DFT results

Within r²SCAN, RbCu2TaS4 (Ama2) is found to have a formation energy of -1.0 eV atom⁻¹.
Within r²SCAN, Na₂MgGeO₄ (Pc) is found to have a formation energy of -2.2 eV atom⁻¹.
Within r²SCAN, ScCuAu (Cmcm) is found to have a formation energy of -0.6 eV atom⁻¹.
Na5Si(PO4)3 (R32) was studied in r²SCAN, where its formation energy equals -2.5 eV atom⁻¹.
Within r²SCAN, Rb3VO4 (I-42m) is found to have a formation energy of -2.3 eV atom⁻¹.
YAgS₂ (I4₁/amd) was studied in HSE, where its formation energy equals -1.5 eV atom⁻¹.
Within r²SCAN, LiPdAl2 (Fm-3m) is found to have a formation energy of -0.7 eV atom⁻¹.
Hg₂AuTaF₆ (P-31m) was studied in r²SCAN, where its formation energy equals -2.4 eV atom⁻¹.
Within r²SCAN, CaLaGaO₄ (Pnma) is found to have a formation energy of -3.1 eV atom⁻¹.
Within GGA-PBEsol, LuRu₃B₂ (P6/mmm) is found to have a formation energy of -0.5 eV atom⁻¹.
CsSnF₅ (Cm) was studied in r²SCAN, where its formation energy equals -2.8 eV atom⁻¹.
RaPb2F6 (I4/mmm) was studied in HSE, where its formation energy equals -2.9 eV atom⁻¹.
LiAuSe (Cmcm) was studied in r2SCAN+rVV10, where its formation energy equals -0.6 eV atom⁻¹.
Within r2SCAN+rVV10, CaIrN (P4/mmm) is found to have a formation energy of -0.8 eV atom⁻¹.
Within r²SCAN, LaTc₄Si₂ (Cmmm) is found to have a formation energy of -0.5 eV atom⁻¹.
PbLaBS₄ (P2₁) was studied in r²SCAN, where its formation energy equals -1.3 eV atom⁻¹.